DFT results

When monoclinic C<sub>16</sub>H<sub>13</sub>BrN<sub>2</sub>O<sub>3</sub> (space group Cc, monoclinic) is calculated with r²SCAN+rVV10 shifted to the HSE06 gap, the refractive index in the long-wavelength limit is 1.93, the clamped-ion dielectric permittivity ε(∞) is 3.73, the real refractive index (589 nm) is 2.07, the long-wavelength birefringence is 0.086, the optical birefringence at 589 nm is 0.195 and the Abbe no. is 7.0. We ran r2SCAN on tetragonal ordered Ba<sub>0.5</sub>Ca<sub>0.5</sub>Nb<sub>2</sub>O<sub>6</sub> (space group P4/mmm, tetragonal) and found that its heat of formation is -3.01 eV per atom. We ran HSE06 on orthorhombic CaGeSe<sub>2</sub> (space group Pmc2<sub>1</sub>, orthorhombic) and found that its theoretical E<sub>gap</sub> is 0.97 eV. When hexagonal Ca<sub>5</sub>P<sub>3</sub>H (space group P6<sub>3</sub>/mcm, hexagonal) is calculated with HSE06, the theoretical minimum direct band gap is 1.41 eV and the theoretical E<sub>g</sub> (with SOC) is 1.33 eV. We ran r2SCAN on Ni3CuGa2 (space group P-3m1) and found that its Ni–Ga nearest-neighbor distance is 2.41 Å and its Ni–Cu nearest-neighbor distance is 2.44 Å. We ran r²SCAN+U shifted to the HSE06 gap on monoclinic MgMn<sub>2</sub>Ge<sub>4</sub>O<sub>12</sub> (space group C2, monoclinic) and found that its n(589 nm) nearly ⊥ ab is 1.79, its index of refraction along b at a wavelength of 589 nm is 1.93 and its index of refraction at 6° to the a-axis for a wavelength of 589 nm is 1.95. When orthorhombic HfIr<sub>6</sub>Zn<sub>5</sub> (space group Cmmm, orthorhombic) is calculated with r2SCAN, the partial DOS of Hf 5d states at E<sub>F</sub> per eV and Hf atom is 0.23, the partial DOS of Ir 5d states at E<sub>F</sub> per eV and Ir atom is 0.47 and the partial DOS of Zn 3d states at E<sub>F</sub> per eV and Zn atom is 0.024. We ran r²SCAN+rVV10 on monoclinic CsKMoSe<sub>4</sub> (space group P2<sub>1</sub>/m, monoclinic) and found that its centre of gravity of the occupied Se 4p states with respect to the top of the valence band is -1.87 eV. When YbF2 (space group P42/mnm) is calculated with r2SCAN, the Im ε<sub>inter</sub> at ħω = 0.5 eV is 0.91, the Im ε<sub>inter</sub> at ħω = 0.75 eV is 0.32, the Im ε<sub>inter</sub> at ħω = 1 eV is 0.20, the Im ε<sub>inter</sub> at ħω = 1.25 eV is 0.17, the Im ε<sub>inter</sub> at ħω = 1.5 eV is 0.17 and the Im ε<sub>inter</sub> at ħω = 2 eV is 0.32. We ran r2SCAN on hexagonal ZrPdAuAl (space group P6<sub>3</sub>mc, hexagonal) and found that its Pd–Al nearest-neighbor distance is 2.60 Å, its Au–Al nearest-neighbor distance is 2.66 Å and its Zr–Pd nearest-neighbor distance is 2.87 Å. We ran r2SCAN on Mg2RhGe (space group R3m) and found that its heat of formation is -0.44 eV per atom. When monoclinic Sr<sub>2</sub>Cu(PO<sub>4</sub>)<sub>2</sub> (space group C2/m, monoclinic) is calculated with r2SCAN, the elastic constant C<sub>11</sub> is 134 GPa, the elastic constant C<sub>12</sub> is 50.5 GPa, the elastic constant C<sub>13</sub> is 41.9 GPa, the elastic constant C<sub>22</sub> is 198 GPa, the elastic constant C<sub>23</sub> is 28.8 GPa and the elastic constant C<sub>33</sub> is 110 GPa. We ran r2SCAN on CsLiGa2H8 (space group R-3) and found that its average Cs Bader charge is 0.85 e, its average Li Bader charge is 0.91 e, its average Ga Bader charge is 1.10 e and its average H Bader charge is -0.49 e. When the 99Ru Mössbauer effect in cubic Ru<sub>2</sub>ZrSi (space group Fm-3m, cubic) is calculated with r2SCAN, the isomeric shift of ruthenium referred to Ru metal is -0.49 mm/s and the eQV_zz(Ru) is 0.00 mm/s. We ran r2SCAN on tetragonal TiPd<sub>4</sub>Au<sub>3</sub> (space group I4/mmm, tetragonal) and found that its elastic constant C<sub>11</sub> is 219 GPa, its elastic constant C<sub>12</sub> is 148 GPa, its elastic constant C<sub>13</sub> is 150 GPa, its elastic constant C<sub>33</sub> is 213 GPa, its elastic constant C<sub>44</sub> is 54.4 GPa and its elastic constant C<sub>66</sub> is 71.0 GPa. When orthorhombic HfCoSi<sub>2</sub> (space group Immm, orthorhombic) is calculated with r2SCAN, the average volume per atom is 13.7 Å^3/atom. We ran r2SCAN on orthorhombic Ba<sub>3</sub>GaAlGe<sub>2</sub> (space group Imm2, orthorhombic) and found that its average Ba Bader charge is 1.17 e, its average Ga Bader charge is -0.89 e, its average Al Bader charge is 0.82 e and its average Ge Bader charge is -1.72 e. We ran r²SCAN+rVV10 on tetragonal NaCd<sub>2</sub>InTe<sub>4</sub> (space group I-42m, tetragonal) and found that its centre of gravity of the occupied Te 5s states with respect to the top of the valence band is -10.45 eV, its Te 5p electron count per atom (filled states) is 4.9 and its centre of gravity of the occupied Te 5p states with respect to the top of the valence band is -1.66 eV. When orthorhombic Mn<sub>2</sub>SnS<sub>4</sub> (space group Cmmm, orthorhombic) is calculated with r2SCAN, the maximum integrated spin magnetization within an atomic sphere is 4.33 μ_B, the mean spin-splitting energy over the uppermost 1 eV of the occupied bands is 0.079 eV, the avg. spin splitting (CBM to CBM + 1 eV) is 0.26 eV and the stabilization energy of the best altermagnetic state over the best competing magnetic state is 0.6 meV per magnetic atom. When NiNb4C2S4 (space group P2/m) is calculated with r2SCAN, the average Ni Bader charge is 0.78 e, the average Nb Bader charge is 1.72 e, the average C Bader charge is -1.90 e and the average S Bader charge is -0.97 e. We ran r²SCAN+rVV10 on tetragonal Sr<sub>2</sub>Sc<sub>2</sub>Sb<sub>2</sub>S (space group I4/mmm, tetragonal) and found that its reflectance at 450 nm is 38 %, its reflectance at 550 nm is 34 %, its reflectance at 633 nm is 33 % and its reflectance at 650 nm is 32 %. We ran r²SCAN+U on monoclinic Eu<sub>2</sub>Fe(BO<sub>3</sub>)<sub>2</sub> (space group C2/m, monoclinic) and found that its heat of formation is -2.78 eV per atom. We ran r²SCAN+rVV10 shifted to the HSE06 gap on Cs3As2Cl9 (space group P-3m1) and found that its photon energy hν at the 1 per micron onset of direct absorption is 3.24 eV, its theoretical excess of the optical onset over the energy gap is 0.04 eV, its photon energy hν at the 10 per micron onset of direct absorption is 3.51 eV, its absorption coefficient at 589 nm from direct transitions is 0.00 per μm and its maximum theoretical PV efficiency for a 0.5-micrometer-thick absorber (direct absorption only) is 2.5 %. We ran r²SCAN + spin-orbit coupling on orthorhombic KNiPaS<sub>3</sub> (space group Cmcm, orthorhombic) and found that its SOC-induced valence-band spin splitting is 0.00 meV, its valence-band spin-splitting coefficient α is 0.00 eV Å, its spin-splitting energy ΔE (CB) is 0.00 meV and its conduction-band spin-splitting coefficient α is 0.00 eV Å.